First-principles data

* α-Ga₄GeO₈: Boltzmann equation in r²SCAN share of the lattice thermal conductivity that is tunnelling between modes at 300 K by the Boltzmann equation in r2SCAN 2.36 %, ratio of the best direction's lattice thermal conductivity to the worst's at 300 K by the Boltzmann equation in r2SCAN 2.42, lattice thermal conductivity in its worst direction at 300 K by the Boltzmann equation in r2SCAN 9.31 W/(m K), mean width of the phonons, as a share of their frequency, at 300 K by the Boltzmann equation in r2SCAN 1.39 %, mean lattice thermal conductivity at 300 K by the Boltzmann equation in r2SCAN 15.01 W/(m K), mean lattice thermal conductivity in r2SCAN at 300 K in grains of 20 nm 5.41 W/(m K)
* Sr₃Al₂N₄ (space group Pnna, orthorhombic): Boltzmann equation in r²SCAN share of the lattice thermal conductivity that is tunnelling between modes at 300 K by the Boltzmann equation in r2SCAN 14.90 %, ratio of the best direction's lattice thermal conductivity to the worst's at 300 K by the Boltzmann equation in r2SCAN 2.22, lattice thermal conductivity in its worst direction at 300 K by the Boltzmann equation in r2SCAN 2.63 W/(m K), mean width of the phonons, as a share of their frequency, at 300 K by the Boltzmann equation in r2SCAN 1.80 %, mean lattice thermal conductivity at 300 K by the Boltzmann equation in r2SCAN 3.74 W/(m K), mean lattice thermal conductivity in r2SCAN at 300 K in grains of 20 nm 2.31 W/(m K)
* Cu₂Al₂TeSe₃ (space group C2, monoclinic): Boltzmann equation in r²SCAN share of the lattice thermal conductivity that is tunnelling between modes at 300 K by the Boltzmann equation in r2SCAN 1.63 %, ratio of the best direction's lattice thermal conductivity to the worst's at 300 K by the Boltzmann equation in r2SCAN 1.13, lattice thermal conductivity in its worst direction at 300 K by the Boltzmann equation in r2SCAN 5.40 W/(m K), mean width of the phonons, as a share of their frequency, at 300 K by the Boltzmann equation in r2SCAN 1.80 %, mean lattice thermal conductivity at 300 K by the Boltzmann equation in r2SCAN 5.71 W/(m K)
* Al₄B₆O₁₅ (space group R3, rhombohedral): Boltzmann equation in r²SCAN share of the lattice thermal conductivity that is tunnelling between modes at 300 K by the Boltzmann equation in r2SCAN 2.84 %, ratio of the best direction's lattice thermal conductivity to the worst's at 300 K by the Boltzmann equation in r2SCAN 2.25, lattice thermal conductivity in its worst direction at 300 K by the Boltzmann equation in r2SCAN 10.72 W/(m K), mean width of the phonons, as a share of their frequency, in r2SCAN at 300 K 0.8 %, mean lattice thermal conductivity at 300 K by the Boltzmann equation in r2SCAN 15.20 W/(m K)
* ordered Mg₀.₂₅Zn₀.₇₅Se (space group P4̄3m, cubic): Boltzmann equation in r²SCAN+rVV10 share of the lattice thermal conductivity that is tunnelling between modes at 300 K by the Boltzmann equation in r2SCAN 1.00 %, ratio of the best direction's lattice thermal conductivity to the worst's at 300 K by the Boltzmann equation in r2SCAN 1.00, lattice thermal conductivity in its worst direction at 300 K by the Boltzmann equation in r2SCAN 13.13 W/(m K), mean width of the phonons, as a share of their frequency, at 300 K by the Boltzmann equation in r2SCAN 0.80 %, mean lattice thermal conductivity in r2SCAN with dispersion forces at 300 K 13.13 W/(m K)
* NaCa2LaF8 (space group I4/mmm): Boltzmann equation in r²SCAN share of the lattice thermal conductivity that is tunnelling between modes at 300 K by the Boltzmann equation in r2SCAN 17.00 %, ratio of the best direction's lattice thermal conductivity to the worst's at 300 K by the Boltzmann equation in r2SCAN 1.03, lattice thermal conductivity in its worst direction at 300 K by the Boltzmann equation in r2SCAN 3.24 W/(m K), mean width of the phonons, as a share of their frequency, at 300 K by the Boltzmann equation in r2SCAN 4.60 %, mean lattice thermal conductivity in r2SCAN at 300 K 3.31 W/(m K)
* LiGe2N3 (space group Cmc21): Boltzmann equation in r²SCAN share of the lattice thermal conductivity that is tunnelling between modes at 300 K by the Boltzmann equation in r2SCAN 0.35 %, ratio of the best direction's lattice thermal conductivity to the worst's at 300 K by the Boltzmann equation in r2SCAN 1.47, lattice thermal conductivity in its worst direction at 300 K by the Boltzmann equation in r2SCAN 42.02 W/(m K), mean width of the phonons, as a share of their frequency, at 300 K by the Boltzmann equation in r2SCAN 0.44 %, mean lattice thermal conductivity in r2SCAN at 300 K 52.5 W/(m K)
* CaLu₂O₄ (space group Pnma, orthorhombic): Boltzmann equation in r²SCAN share of the lattice thermal conductivity that is tunnelling between modes at 300 K by the Boltzmann equation in r2SCAN 15.12 %, ratio of the best direction's lattice thermal conductivity to the worst's at 300 K by the Boltzmann equation in r2SCAN 2.54, lattice thermal conductivity in its worst direction at 300 K by the Boltzmann equation in r2SCAN 2.00 W/(m K), mean width of the phonons, as a share of their frequency, at 300 K by the Boltzmann equation in r2SCAN 3.88 %, mean lattice thermal conductivity at 300 K by the Boltzmann equation in r2SCAN 3.03 W/(m K)